Computed values

Calculations on Ta3MoCr8 intermetallic (space group P3m1, no. 156) with DFT (r2SCAN) yield a ⟨q_Bader⟩(Ta) of 0.76 e, a ⟨q_Bader⟩(Mo) of -0.02 e and a ⟨q_Bader⟩(Cr) of -0.28 e.

With DFT (r2SCAN), we obtain for calcium iron silicide (CaFeSi) (space group P4/nmm, no. 129) a ⟨q_Bader⟩(Ca) of 1.33 e, a ⟨q_Bader⟩(Fe) of -0.03 e and a ⟨q_Bader⟩(Si) of -1.30 e.

Calculations on LaPtZn (space group Pnma) with DFT (r2SCAN) yield a ⟨q_Bader⟩(La) of 1.49 e, a ⟨q_Bader⟩(Pt) of -1.56 e and a ⟨q_Bader⟩(Zn) of 0.06 e.

With DFT (r2SCAN), we obtain for lead chromium selenide (PbCr5Se8) (space group C2/m, no. 12) a ⟨q_Bader⟩(Pb) of 0.69 e, a ⟨q_Bader⟩(Cr) of 1.25 e and a ⟨q_Bader⟩(Se) of -0.86 e.

With DFT (r2SCAN), we obtain for Au6Zn7 intermetallic (space group R-3m, no. 166) a ⟨q_Bader⟩(Au) of -0.42 e and a ⟨q_Bader⟩(Zn) of 0.36 e.

With DFT (r2SCAN), we obtain for CaMg2Au4Zn intermetallic (space group R-3m, no. 166) a ⟨q_Bader⟩(Ca) of 1.44 e, a ⟨q_Bader⟩(Mg) of 1.60 e, a ⟨q_Bader⟩(Au) of -1.29 e and a ⟨q_Bader⟩(Zn) of 0.52 e.

With DFT (r2SCAN), we obtain for V11W2 intermetallic (space group R-3m, no. 166) a ⟨q_Bader⟩(V) of 0.14 e and a ⟨q_Bader⟩(W) of -0.76 e.

Calculations on NbRhPt2 intermetallic (space group P4/mmm, no. 123) with DFT (r2SCAN) yield a ⟨q_Bader⟩(Nb) of 1.65 e, a ⟨q_Bader⟩(Rh) of -0.29 e and a ⟨q_Bader⟩(Pt) of -0.68 e.